Simulation summary

HfSn3S8 in P-3m1 by r²SCAN+D3(BJ) => lattice constant a 7.317 Å, lattice constant c 5.947 Å, density 4.764 g/cm³, mean distance to the nearest neighbour 2.561 Å, mean spacing of the layers 5.947 Å
L12 TaCo3 in Pm-3m, no. 221, (111) slab, 10.5-Å-thick slab by PBE => density of states within about 0.2 eV of the Fermi level 1.440 states/eV per atom